Simulation summary

According to DFT-r2SCAN, YHfSb (P4/nmm) has a ρ0 × λ (∥ c) of 42.38 10⁻¹⁶ Ω m². According to DFT-PBEsol, Ca₂AgZn₃ (R3̄m, #166) has a ρ0 × λ (∥ c) of 15.12 10⁻¹⁶ Ω m². At the DFT-PBEsol level, Ba3InO (Pm-3m) (+1% biaxial strain in the (001) plane) shows a ρ0 × λ (∥ c) of 16.08 10⁻¹⁶ Ω m², an E_strain of 1.143 meV/atom and an average in-plane stress (tensile positive) of 0.555 GPa. According to DFT-r2SCAN, Pt₃Zn₂Sb (P3̄m1, #164) (on the lattice of Rh3Zn2Sb) has a ρ0 × λ (∥ c) of 8.407 10⁻¹⁶ Ω m². At the DFT-PBEsol level, ScGeS (P4/nmm, #129) (on the lattice of YGeS) shows a ρ0 × λ (∥ c) of 75.38 10⁻¹⁶ Ω m². According to DFT-r2SCAN, hcp Rh (P63/mmc) (at 8 GPa) has a ρ0 × λ (∥ c) of 2.643 10⁻¹⁶ Ω m². At the DFT-r2SCAN level, Au₅Cu (P6̄2m, #189) (on the lattice of Au5Ag) shows a ρ0 × λ (∥ c) of 10.06 10⁻¹⁶ Ω m². According to DFT-r2SCAN, Hf₄RhPd (P4/mmm, #123) has a ρ0 × λ (∥ c) of 14.24 10⁻¹⁶ Ω m². According to DFT-PBEsol, MgRh2ZnGa2 (P-3m1) has a ρ0 × λ (∥ c) of 11.38 10⁻¹⁶ Ω m². According to DFT-PBEsol, HfNi2Si2 (I4/mmm) (+2% uniaxial strain along [001], other dimensions held) has a ρ0 × λ (∥ c) of 7.196 10⁻¹⁶ Ω m², an E_strain of 4.729 meV/atom and a tension-positive uniaxial stress of 5.639 GPa. At the DFT-r2SCAN level, MoAuZn (P4mm, #99) shows a ρ0 × λ (∥ c) of 14.04 10⁻¹⁶ Ω m². According to DFT-PBEsol, Hf₂TaN₂ (R3̄m, #166) has a ρ0 × λ (∥ c) of 7.661 10⁻¹⁶ Ω m². At the DFT-r2SCAN level, VW₄ (R3̄m, #166) shows a ρ0 × λ (∥ c) of 9.962 10⁻¹⁶ Ω m². According to DFT-r2SCAN, ZnLa2 (P4/mmm) has a ρ0 × λ (∥ c) of 25.54 10⁻¹⁶ Ω m². At the DFT-PBEsol level, ScHfAl (P4/nmm, #129) (on the lattice of ScHfSn) shows a ρ0 × λ (∥ c) of 25.60 10⁻¹⁶ Ω m². According to DFT-r2SCAN, Ag₂GaAl₂ (P3̄m1, #164) (on the lattice of Pd2GaAl2) has a ρ0 × λ (∥ c) of 16.41 10⁻¹⁶ Ω m².